Calculations on the band of the symmetric N-H stretch of weakly hydrogen-bonded NH2 bonded to Si (one mode per cell) at the reacting site after the step N-H* + N-Hf(NH2)3* → (N)2Hf(NH2)2* + NH3 (earlier: HfCl4 binds at N-H and loses Cl as HCl, then NH3 replaces the grafted group's Cl with NH2, releasing HCl (three times)) on (0001) surface of β-Si3N4 bearing 6.0 NH2 and 6.0 NH per square nanometer (1.5 nm² per periodic cell) with rev-vdW-DF2 (remark: the product may have lower forms) yield an average length of the stretching bonds of 1.020 Å.